Formula  Space group  System  Theory  Remark  Result
AlHBr(ads) → AlH(ads) + Br(ads) on the Mo(110) surface  -  -  r²SCAN+rVV10//rev-vdW-DF2  this method puts whole depositions too far uphill; a bond is so stretched that an adsorbate may be little more than its pieces  reaction energy E_rxn, non-interacting separate adsorbates -0.40 eV
borosilicate glass with a 4:15 molar ratio of boron to silicon (model composition Si30B8O72)  -  reaction Si-O + H2O → Si-OH + H-O of one molecule with one Si-O bond, scission of a representative 1.63 Å bond, with 4 O around the attacked silicon and 2 Si subtending 140° at the leaving oxygen  PBE0-D3(BJ) on r²SCAN+rVV10 geometries  not checked against measurements; the glass is a bond-switching model  E(pre-reaction complex) − E(empty glass) − E(free molecule) -0.41 eV
gas-phase electron-impact dissociative ionization RuO2H + e⁻ → O⁺ + Ru(O)H + 2e⁻  -  -  B2GP-PLYP-D3(BJ)//ωB97X-D3(BJ)  not checked against measurements  minimum energy thermochemically required for the reaction at 0 K 19.18 eV
the gas-phase silylation SiH3N(CH3)2 + SiHCl3 → CH3N(CH3)SiH2SiCl3 + H2  -  -  ωB97X-D3(BJ)  -  Si-Si distance (new bond in the first product) 2.33 Å; Si-Si Mayer bond order (new bond in the first product) 0.90; first-product Hirshfeld net charge on the reaction-site Si 0.28 e; length of the new H-H bond in the second product 0.76 angstrom; Mayer bond order between the two newly bonded H atoms of the second product 1.00
clean C54 TiSi2(001) surface  -  C atom (in CO; bonded to O, and to 2 Si and Ti of the surface) of reacted CoCp(CO)2 (split into C5H5Co (on Si and Ti), CO (on Ti) and CO (on Si and Ti)), areal coverage of 0.64 per square nanometer  PBEsol ΔSCF on r²SCAN+rVV10 geometries  its lab check passed, but had no case like this; the thin slab distorts; the surface is metastable, as it has a lower form; other products may be lower  binding energy E_b of the carbon 1s level with respect to the Fermi energy after calibration to one experimental line 284.04 eV
Si–N bond cleavage in SiF3-N(SiH3)2 (a silicon nitride cluster model) by HF2⁻ with NH4⁺ in aqueous solution  -  3 extra explicit H2O, [preassociated etchant] = 1 M, associative mechanism  r²SCAN-D4/SMD//B3LYP-D4  this method missed its lab check  G_rel of the 4th TS (Si–N bond-breaking step, 25 °C, separated reactants as reference) -51.1 kJ/mol; ΔG(separated reactants → product complex) at 25 °C -74.0 kJ/mol
3C-SiC  F-43m, No. 216  cobalt incorporated on the silicon sublattice (Co_Si), lowest formation energy configuration for each q  HSE06  it may have changed its form; not checked against measurements  CTL (+1/0) from the valence band edge at +1% strain, [110] uniaxial loading, most favourable orientation 0.865 eV
the aqueous oxidation of the Si-Si bond of SiH2(OH)-SiH2F (a cluster model of silicon) by peracetic acid  -  3 further explicit waters, etchant at 1 mol/L, multistep oxidation  PBE0-D3(BJ)/SMD//B3LYP-D4  this method missed its lab check  ΔG‡(25 °C, largest rise from reactants or any earlier minimum) 51.6 kJ/mol; log10 of the Eyring rate constant per bond (s⁻¹) at 25 °C and 1 M etchant 3.7
the reaction CH2CCHC(CH2)OH* → CH2CCHC(CH2)O* + H* on Si-terminated PtSi(011) (axes b < a < c)  -  -  optB88-vdW//rev-vdW-DF2  the same calculation in rev-vdW-DF2 missed its lab check; the barrier may be too low, as DFT didn't follow the whole path  forward barrier E_a,fwd, referenced to the adsorbed reactant 0.57 eV; apparent activation energy relative to the gas-phase reactant -2.46 eV
amorphous Si3N4 with 4.3 NH2 and 4.3 NH per nm²  -  reaction [C2H3O2]* + Hf(OtBu)4 → OtBu* + [C2H3O2]Hf(OtBu)3 (Hf(OtBu)4 = tetrakis(tert-butoxo)hafnium) at a full inhibitor layer of acetic acid (bound by AcOH + NH2* → C2H3O2* + NH3; 4.3 per nm²), 1.16 nm² cell, gas at 10 Pa  transition-state theory on rev-vdW-DF2//r²SCAN+rVV10  not checked against measurements; a higher saddle may lie on the way; crowded by its periodic images; from a constrained structure, not a true saddle; its edge-sharing tetrahedra may be unusually reactive; one patch of a glass that a learned potential made; the slab has a lower form; with estimated vibrations  log10 of the net turnover frequency in s⁻¹ at 150 °C, neglecting competing reactions -31.6; log10 of the net turnover frequency in s⁻¹ at 250 °C, neglecting competing reactions -26.9; log10 of the net turnover frequency in s⁻¹ at 350 °C, neglecting competing reactions -23.7
surface reaction AlH2F* → AlHF* + H* on the Al-terminated γ-TiAl(110) surface  -  -  harmonic transition-state theory on RPBE//rev-vdW-DF2  a bond is so stretched that an adsorbate may be little more than its pieces  log10 of the forward rate constant in s⁻¹ at 200 °C 12.1; log10 of the forward rate constant in s⁻¹ at 300 °C 12.4; log10 of the forward rate constant in s⁻¹ at 400 °C 12.5
gas-phase ligand exchange Ru(C2H5)Cp(CO)2 + SiH2Cl2 → RuHCp(CO)2 + SiHCl2CH2CH3  -  -  transition-state theory with Eckart tunneling on r²SCAN-D4//ωB97X-D3(BJ)  not checked against measurements; part of the path wasn't followed, so the barrier may be higher  log10 of the high-pressure-limit rate constant (cm³ molecule⁻¹ s⁻¹) at 100 °C -40.0; log10 of the high-pressure-limit rate constant (cm³ molecule⁻¹ s⁻¹) at 200 °C -34.9; log10 of the high-pressure-limit rate constant (cm³ molecule⁻¹ s⁻¹) at 300 °C -31.5; log10 of the high-pressure-limit rate constant (cm³ molecule⁻¹ s⁻¹) at 400 °C -29.1
Pt(PF3)4 on an otherwise clean Cu(111) surface  -  coverage 1.14 per nm², reacted: split into PtP4F11 (on Cu) and F (on Cu), 1 P-F bond opened  vdW-DF2  the same calculation in r2SCAN+rVV10 missed its lab check; other products may be lower  ΔE_ads, reactive, from the gas phase (exothermic < 0) -0.06 eV
AlSc  Pm-3m, No. 221  -  r²SCAN + defect scattering theory  not checked against measurements; may not be converged with the cell's size; it's magnetic in only some functionals  residual resistivity per at.% excess Sc in the dilute limit, with Sc_Al antisite defects 16.6 μΩ cm
(OH + H)/Ge(100)-(2×1) (one pair per dimer, all OH on one side of the row)  -  surface Ge atom (bonded to O and 3 Ge; 1.7 Å below the surface's top heavy atom; one of 4 alike)  r²SCAN on r²SCAN+rVV10 geometries  -  Ge Bader charge (ground state) 0.64 e; Bader charge of Ge with the core hole (hole charge included) 0.40 e
indium in place of an tantalum atom in amorphous Ru50Ta50  -  mean value over the sites sampled  PBEsol on r²SCAN geometries  not checked against measurements; a learned potential made the glass; only 2 sites gave a value; sites were chosen for an easy hop of the host's atom  binding energy to a neighboring Ta vacancy (positive = attractive) 0.19 eV; energy barrier for hopping into an adjacent Ta vacancy 0.25 eV
CHCHCHCHCHC(ads) on Ni(111)  -  -  r²SCAN+rVV10//rev-vdW-DF2  the same calculation in rev-vdW-DF2 missed its lab check  formation energy referenced to gas-phase CH4 and H2 6.73 eV
MoP  P-6m2, No. 187  suspended (0001)-oriented film, 1.75 nm in thickness,, 11 atomic layers thick, Mo-terminated top and bottom, top side covered with 5.5 ordered F adatoms per nm², current in the [1-100] direction at 300 K  PBEsol + non-self-consistent spin-orbit coupling on rescaled r²SCAN geometries  not checked against measurements  ballistic conductance per unit width 13.8 G₀/nm; ballistic conductance normalised to cross-sectional area 0.614 ×10¹⁵ S/m²; ballistic G/A as a fraction of the bulk value 0.991; σ/σ_bulk (same constant τ) 0.587; fraction of the adsorbate-free film's ballistic conductance along the same lattice direction 0.989
Bi2Ni  C2/m, No. 12  r2SCAN-optimized geometry with lattice parameters b < c < a  LAK + Boltzmann transport with a constant mean free path  the same calculation in r2SCAN missed its lab check; the mean Hall coefficient's sign depends on the scattering that is assumed  ordinary ⟨R_H⟩ (295 K, B → 0, orientation average) -1.36 ×10⁻¹⁰ m³/C
the aqueous cleavage of the Zr-N bond of Zr(OH)3-NH2 (a cluster model of the oxidised surface of a nitride of Zr) by H3PO4  -  3 further explicit waters, etchant at 1 mol/L, a path on which the metal first binds the new group  ωB97M-V/SMD//B3LYP-D4  this method missed its lab check; includes the metal's uptake of water; the metal may hold too few waters  ΔE_el(separated reactants → product complex) -234.0 kJ/mol
Ru(0001), with a quarter layer of O in hcp hollows (2×2)  -  N atom (bonded to N and O) of intact adsorbed N2O, coverage 0.99 per nm²  PBEsol ΔSCF on r²SCAN+rVV10 geometries  at best metastable, as a reacted form is lower  binding energy E_b of the nitrogen 1s level with respect to the Fermi energy after calibration to one experimental line 402.69 eV
the gas-phase reaction GaEt2 → GaEt + Et  -  -  ωB97M(2)//PBE0-D3(BJ)  not checked against measurements  BDE_298 127.4 kJ/mol
transformation of H2O plus Si(OH)(SiH3)2(OSiH3) into Si(OH)2(SiH3)(OSiH3) plus SiH4 under aqueous conditions  -  purely implicit solvation in pure water, undissociated molecules at 1 M  LC-ωPBE-D3(BJ)/SMD//B3LYP-D4  checked against only a few measurements  Gibbs free energy change for the reaction at 25 °C -113.3 kJ/mol
gas-phase reaction BCl2 → BCl + Cl  -  -  a collision-limit estimate on CCSD(T)//PBE0-D3(BJ)  not checked against measurements  upper bound on log10(k∞/s⁻¹) at 200 °C -19.7; upper bound on log10(k∞/s⁻¹) at 300 °C -13.6; upper bound on log10(k∞/s⁻¹) at 400 °C -9.3